Formula; Space group; Method; Spin moment per Os atom [μ_B]
OsO2; #136; revPBE; 0.00